mBEEF gives the (101) surface of Ag-Cu compound Ag₃Cu₂ in P4/mmm (11.1 Å film) a WF of 4.24 eV. PBEsol predicts that a (10-10) film of TiCr2 (about 8 Å thick, with Fe for the outermost Cr) has a WF of 4.11 eV. HSE06 predicts that the (101) surface of Mg-Y-Sc compound Mg₂Y₃Sc in P4/mmm (7.0 Å film) (remark: doubtful: the cells may differ in a second way, such as a distortion that only some of them made, so their differences needn't come from the stated change) has a WF of 3.19 eV. HISS gives the (110) surface of Sc-Hf-Ir compound ScHfIr₂ in P4/mmm (6.6 Å film) a WF of 4.40 eV. vdW-DF-cx gives the (001) surface of barium vanadium oxide Ba₂VO₄ in I4/mmm (6.6 Å film) a WF of 1.72 eV. PBEsol gives the (001) surface of tantalum vanadium carbide Ta₂V₂C₃ in C2/m (10.0 Å film) a WF of 3.86 eV. r2SCAN predicts that the (110) surface of Ta-Nb-Mo-Cr compound TaNbMoCr in F-43m (6.6 Å film) has a WF of 4.63 eV. r2SCAN gives the (11-20) surface of ScVB4 in P6/mmm (4.5 Å film) a WF of 4.54 eV. r2SCAN predicts that the (010) surface of Hf6CoPd2 in Amm2 (6.9 Å film) has a WF of 4.05 eV. optB88-vdW gives the (001) surface of calcium silver phosphide CaAg₄P₂ in P4₂/mnm (6.1 Å film) (remark: doubtful) a WF of 4.46 eV. PBEsol predicts that the (110) surface of VWMoRu in F-43m (8.7 Å film) has a WF of 4.87 eV. HSE06 predicts that the (001) surface of PdSbF₆ in Fm-3m (12.5 Å film) has a WF of 6.52 eV. r2SCAN+SOC gives the (110) surface of Sr-Mg-Zn compound Sr₂MgZn in P4/mmm (5.5 Å film) a WF of 2.63 eV. r2SCAN predicts that the (10-10) surface of scandium zirconium nitride Sc₂ZrN₃ in P-3m1 (13.8 Å film) has a WF of 3.93 eV. r2SCAN gives the (11-20) surface of lanthanum gallium telluride La₂GaTe in R-3m (4.3 Å film) a WF of 2.92 eV. r2SCAN predicts that the (110) surface of MgPtAgGa in F-43m (6.7 Å film) has a WF of 4.34 eV. r2SCAN+rVV10 predicts that the (110) surface of Ti-W-Al compound Ti₂WAl in P4/mmm (4.6 Å film) has a WF of 4.54 eV. HSEsol gives the (100) surface of Au-Cu-Zn compound AuCu₂Zn in I-4m2 (3.8 Å film) (remark: doubtful) a WF of 4.66 eV. rVV10 predicts that a two-dimensional (2D) nanosheet of silver(II) trifluoromethanesulfonate in P-1 (2 layers) has a WF of 7.08 eV. HSE06 gives a thin (10-10)-oriented layer of Ba-Sr compound BaSr (about 11 Å thick, with Cs for the outermost Ba) a WF of 2.18 eV. HLE17 predicts that the (100) surface of MnFeHfSi2 in I-4m2 (7.4 Å film) (remark: doubtful) has a WF of 5.10 eV. r2SCAN gives the (11-20) surface of Ba-Cu-In compound BaCu₂In in R-3m (6.7 Å film) a WF of 3.18 eV. vdW-DF-C09 gives the (100) surface of vanadium platinum nitride V₃PtN in C2/m (13.2 Å film) a WF of 4.59 eV. r2SCAN gives a thin (001)-oriented layer of lanthanum iridium germanide LaIr₄Ge₆ (about 9 Å thick (on the ordered crystal's own axes)) a WF of 4.81 eV. r2SCAN+SOC predicts that the (001) surface of Mo-Ir compound MoIr₂ in I4₁/amd (5.8 Å film) has a WF of 4.95 eV. PBEsol predicts that the (110) surface of Sr-Pt-In compound SrPtIn₄ in Cmcm (8.8 Å film) has a WF of 3.50 eV. r2SCAN gives the (010) surface of Pd5Au in C2/m (4.1 Å film) a WF of 4.48 eV. r2SCAN+rVV10 gives the (010) surface of cobalt phosphosulphide in Pmn2₁ (13.1 Å film) (remark: doubtful) a WF of 5.20 eV. PBEsol gives the (001) surface of Ru-Co-Al compound Ru₂CoAl₂ in I4/mmm (14.0 Å film) a WF of 3.29 eV. HSE06 gives the (10-10) surface of magnesium scandium boride MgSc₂B₆ in P6/mmm (4.7 Å film) a WF of 4.26 eV. HSE06+D3(BJ) predicts that a sheet of KOsOCl4 in C2/m (1 layer) has a WF of 7.22 eV. r2SCAN gives the (100) surface of vanadium nickel silicide VNiSi in Pnma (14.8 Å film) a WF of 4.86 eV.